Mo (110), bare, reaction HBpin → B(pin)* + H* (HBpin = pinacolborane), in-plane cell area 1.12 nm² / r2SCAN+rVV10 (remark: not checked against measurements) / reaction energy from the separated reactants to the adsorbed products -2.34 eV
reaction Ir(cyclo[CCH2CH2CHCHCH2CH2CH])(MeCp)* → Ir(MeCp)* + cyclo[CCH2CH2CHCHCH2CH2CH]* on Ir(111) precovered with 5.0 O per nm², slab cell with a surface area of 1.61 nm² / RPBE//rev-vdW-DF2 (remark: this method puts whole depositions too far uphill) / ΔE<sub>r</sub> (each adsorbed species calculated separately) -0.80 eV
reaction W((CH3)3CN)2(N(CH3)2)2* → W((CH3)3CN)2(CH3NCH2)(N(CH3)2)* + H* on W(110) / optB88-vdW//rev-vdW-DF2 (remark: this method puts whole depositions too far uphill) / ΔE<sub>r</sub> (each adsorbed species calculated separately) -0.92 eV
dissociation of adsorbed Ni(CH<sub>3</sub>N(CH<sub>2</sub>)CH<sub>2</sub>CH<sub>2</sub>N(CH<sub>3</sub>)CH<sub>3</sub>)Cl<sub>2</sub> into adsorbed NiCl<sub>2</sub> and adsorbed CH<sub>3</sub>N(CH<sub>2</sub>)CH<sub>2</sub>CH<sub>2</sub>N(CH<sub>3</sub>)CH<sub>3</sub> on Ni/Si-terminated NiSi(111) / r2SCAN+rVV10//rev-vdW-DF2 (remark: this method puts whole depositions too far uphill) / ΔE<sub>r</sub> (each adsorbed species calculated separately) -0.31 eV
CH<sub>2</sub>C(C)CCCH* dissociation into CH<sub>2</sub>C(C)C* and CHC* on Ru(10-15) / RPBE//rev-vdW-DF2 (remark: not checked against measurements) / ΔE<sub>r</sub> (each adsorbed species calculated separately) -0.58 eV
otherwise clean Ge(001)-2x1 strained in plane by +1.5%, reaction Cl* + H* → HCl(g) (recombinative desorption) at neighbouring atoms of two dimers in one row (Ge-Cl and Ge-H), in-plane supercell area 2.64 nm² / HSE06-D3(BJ)//r2SCAN+rVV10 (remark: not checked against measurements) / ΔE to the non-interacting products (reaction energy) 1.73 eV / energy of reaction to the adsorbed products (desorption not included) 1.35 eV / ΔE<sub>des</sub> of the gaseous product 0.38 eV
NH<sub>2</sub>/NH-terminated amorphous Si<sub>3</sub>N<sub>4</sub> (4.3 NH<sub>2</sub>/nm², 4.3 NH/nm²), reaction N-[C4H8O]* + HfI4 → N-HfI3* + [C4H8O]I* at a full inhibitor layer of butanal (bound by butanal → C4H8O*; 0.9 per nm²), in-plane cell area 1.16 nm² / optB88-vdW//r2SCAN+rVV10 (remark: not checked against measurements; its edge-sharing tetrahedra may be unusually reactive; one patch of a glass that a learned potential made; the slab has a lower form) / reaction energy from the separated reactants to the adsorbed products -1.70 eV
CH<sub>3</sub>CH<sub>2</sub>CH<sub>3</sub>(a) → CH<sub>3</sub>CH<sub>2</sub>CH<sub>2</sub>(a) + H(a) on TiN(100)-N/Ti / rev-vdW-DF2 (remark: not checked against measurements) / ΔE<sub>r</sub> (each adsorbed species calculated separately) 1.10 eV
reaction RhCp(CO)2* + H* → Rh(CO)2* + CpH* on Rh(211) / rev-vdW-DF2 (remark: this method puts whole depositions too far uphill; a bond is so stretched that an adsorbate may be little more than its pieces) / ΔE<sub>r</sub> (each adsorbed species calculated separately) 0.14 eV
BPSG oxide with atomic ratios B/Si = 3/14 and P/Si = 2/14 (simulation cell Si<sub>28</sub>B<sub>6</sub>P<sub>4</sub>O<sub>75</sub>), reaction P-O + NH3 → P-NH2 + H-O of one molecule with one P-O bond, for one 1.57 Å bond taken as typical, with O (linking 1 P and 1 Si at 138°) displaced from the attacked P (4-fold coordinated by O) / PBE0-D3(BJ) on r2SCAN+rVV10 geometries (remark: the same calculation in r2SCAN+rVV10 missed its lab check on reaction energies; the glass is a bond-switching model) / product-state energy with the free molecule plus empty glass as the zero of energy (negative = more stable) 0.36 eV
MoCl<sub>5</sub>* → MoCl<sub>4</sub>* + Cl* on the Si-terminated tetragonal MoSi<sub>2</sub>(112) surface / rev-vdW-DF2 (remark: this method puts whole depositions too far uphill) / ΔE<sub>r</sub> (each adsorbed species calculated separately) -0.51 eV
α-phase Al<sub>2</sub>O<sub>3</sub>(0001) surface after hydroxylation, with an areal density of bridging OH of 15.3 nm⁻², reaction O-H* + O-SiH3* → (O)2SiH2* + H2 (later ligand exchange; following O-H* + SiH3(NiPr2) → O-SiH3* + HNiPr2; the grafted Si is bonded to one O of the surface), in-plane supercell area 1.37 nm² / HSE06-D3(BJ)//r2SCAN+rVV10 (remark: not checked against measurements) / ΔE to the non-interacting products (reaction energy) -0.23 eV / energy of reaction to the adsorbed products (desorption not included) -0.33 eV / ΔE<sub>des</sub> of the gaseous product 0.10 eV
NH<sub>2</sub>-functionalized α-cristobalite SiO<sub>2</sub>(101) (4.9 groups nm⁻²), reaction aniline → NHPh* + H* (by N-H scission, opening one of the surface's Si-O bonds), in-plane cell area 1.63 nm² / rev-vdW-DF2//r2SCAN+rVV10 (remark: not checked against measurements; the slab has a lower form; the surface is metastable, as it has a lower form) / reaction energy from the separated reactants to the adsorbed products 0.83 eV
conversion of adsorbed Si<sub>2</sub>H<sub>6</sub> to 2 SiH<sub>3</sub> adsorbates on the (210) surface of TiSi (Si-terminated, axis order b < c < a) / r2SCAN+rVV10//rev-vdW-DF2 (remark: not checked against measurements; an adsorbate has partly split) / ΔE<sub>r</sub> (each adsorbed species calculated separately) -0.15 eV
reaction CH3C(CH)N* + O* → CH3C(C)N* + OH* on the Co(0001) surface / r2SCAN+rVV10//rev-vdW-DF2 (remark: not checked against measurements) / ΔE<sub>r</sub> (each adsorbed species calculated separately) 0.42 eV
hydroxylated monoclinic HfO<sub>2</sub>(001) with 7.6×10¹⁴ cm⁻² bridging OH groups, reaction O-H* + Si2Cl6 → O-Si(SiCl3)Cl2* + HCl (first ligand exchange; SiCl3 = trichlorosilyl), in-plane supercell area 1.06 nm² / HSE06-D3(BJ)//r2SCAN+rVV10 (remark: not checked against measurements; other bonds change too) / reaction energy with both reactants and products at infinite separation -1.95 eV / ΔE<sub>rxn</sub> from the separated reactants to the adsorbed products, prior to desorption -2.04 eV / ΔE<sub>des</sub> of the gaseous product 0.10 eV